Computed values

Q: What does r2SCAN+rVV10//rev-vdW-DF2 give for N(CH3)2 adlayer on the Hf/N-terminated HfN(100) surface (A = 1.03 nm²) (remark: not checked against measurements; a forced packing, past saturation; the program warned about an electronic state)?
A: The integral formation energy per adsorbate at 6.8 nm⁻² coverage, vs. CH4(g), NH3(g) and H2(g) is 1.38 eV and the integral formation energy per adsorbate at 7.8 nm⁻² coverage, vs. CH4(g), NH3(g) and H2(g) is 2.16 eV.